crystal, space group, method, theoretical band gap [eV]
MgZrSiO5, #9, LDA, 4.04